DFT results

Within transition-state theory on rev-vdW-DF2//r²SCAN+rVV10, the reaction O-Hf(NEtMe)3* + H2O → O-Hf(NEtMe)2(OH)* + HNEtMe (co-reactant's ligand exchange; following O-H* + Hf(NEtMe)4 → O-Hf(NEtMe)3* + HNEtMe; the grafted Hf is bonded to one O and one OH of the surface) on amorphous Ta₂O₅ with a surface OH concentration of 4.7 per nm² (periodic surface cell, 1.27 nm²) (remark: r2SCAN+rVV10 missed its lab check on barriers; a barrierless path may exist; a higher saddle may lie on the way; one patch of a glass that a learned potential made) is found to have a log10 of the rate in s⁻¹ per unoccupied site for gas-phase reactant at 1 Torr crossing the barrier at 100 °C of 2.2, a log10 of the rate in s⁻¹ per unoccupied site for gas-phase reactant at 1 Torr crossing the barrier at 200 °C of 2.0, a log10 of the rate in s⁻¹ per unoccupied site for gas-phase reactant at 1 Torr crossing the barrier at 300 °C of 1.9, a log10 of the rate in s⁻¹ per unoccupied site for gas-phase reactant at 1 Torr crossing the barrier at 400 °C of 1.9, a log k (base 10, s⁻¹) referenced to the adsorbed state, T = 100 °C of 2.8 and a log k (base 10, s⁻¹) referenced to the adsorbed state, T = 200 °C of 4.8.
Within r²SCAN+rVV10//rev-vdW-DF2, the reaction Al(acac)(CH3)* → Al(CH3)* + acac* on Mo(110) (acac: acetylacetonate) (remark: this method puts whole depositions too far uphill) is found to have a ΔE_rxn (species adsorbed separately) of 0.46 eV.
Within HSE06 on r²SCAN geometries, an In atom (bonded to 5 O and 1 H; to 6 O without the defect; 1.98 Å from the defect) at an O vacancy holding two H (charge 0; as two H on metals; the missing O was bonded to 2 In and 1 Ga; nearest metals Ga at 1.9 Å, In at 2.0 Å, In at 2.5 Å, Zn at 3.1 Å and Ga at 3.4 Å) in amorphous InGaZnO4 (cooled at 3 K/ps) (remark: such values missed their lab check, which had only other elements; a learned potential made the glass) is found to have a nuclear quadrupole interaction constant C_Q(¹¹⁵In) of -159 MHz.
Ni on Hf's site in monoclinic HfO2 (space group P21/c) (charge +2, spin 1, about C1 symmetry, nucleus: Ni with 6 O at 1.84 to 2.01 Å, part of the defect, 1.94 Å from the atom with the most spin) was studied in r²SCAN on HSE06 geometries (remark: transition-metal guests' couplings missed their lab check; a lower, rearranged state exists; the orbital term is left out, and may be large), where its dipolar hyperfine parameter T for ⁶¹Ni (A_∥ = A_iso + 2T) equals 1.15 MHz.
Ca7 Ni4 Sn13 (space group P4/m) (relaxed using the r2SCAN functional) was studied in r²SCAN+SOC + Boltzmann transport with a constant relaxation time (remark: the same calculation in r2SCAN missed its lab check on Hall coefficients for a constant mean free path; so anisotropic that a polycrystal's value can lie far from the mean), where its ordinary R_H at 295 K (H ∥ a, low-field limit, negative if electron-like) equals 4.35 ×10⁻¹⁰ m³/C, its initial slope dρ_H/dB of the ordinary Hall resistivity at 295 K for B ∥ c (negative if electron-like) equals 25.3 ×10⁻¹⁰ m³/C and its directionally averaged low-field Hall coefficient R_0 at T = 295 K equals 11.3 ×10⁻¹⁰ m³/C.
An H atom (neighbours Zn at 1.67 Å (which has 3 O), Zn at 2.05 Å (4 O), In at 2.15 Å (5 O); nearest O at 2.60 and 2.61 Å) at an O vacancy holding one H (charge 0; as H on metal; the missing O was bonded to 1 In, 1 Ga and 2 Zn; nearest metals Zn at 1.7 Å, Zn at 1.9 Å, Ga at 2.2 Å, In at 2.4 Å and Ga at 3.5 Å) in amorphous phase of In-Ga-Zn-O with 1:4:1 cation stoichiometry was studied in DFT-r2SCAN (remark: a learned potential made the glass; this form is never the stable one in HSE06), where its s contribution to the local spin moment in the PAW sphere equals 0.001 electrons.
The reaction O-H* + Ru(EtCp)2 → O-Ru(EtCp)* + EtCpH (Ru(EtCp)2 = bis(ethylcyclopentadienyl)ruthenium) on hydroxylated monoclinic ZrO₂ (-111) surface with a bridging OH density of 4.5 nm⁻² (in-plane cell area 1.33 nm², pressure of the gas 10 Pa) was studied in transition-state theory on HSE06-D3(BJ)//r²SCAN+rVV10 (remark: r2SCAN+rVV10 missed its lab check on sticking probabilities), where its Arrhenius activation energy E_a with the adsorbed state as initial state, T = 250 °C equals 2.03 eV, its log k (base 10, k in s⁻¹) for the surface reaction from the adsorbed state at 250 °C equals -7.5, its decadic logarithm of the reverse reaction rate constant, k in s⁻¹, at 250 °C equals 8.4 and its log10 of the fraction of impinging molecules that react at 250 °C equals -13.8.
the Cl adatom on Co(0001) with 1 ML of fcc-site H (surface concentration 1.19E14 cm-2) was studied in r²SCAN+rVV10 (remark: not checked against measurements), where its energy of adsorption, negative when adsorption is favorable equals -2.56 eV and its energy of adsorption from half an isolated Cl₂ molecule equals -1.25 eV.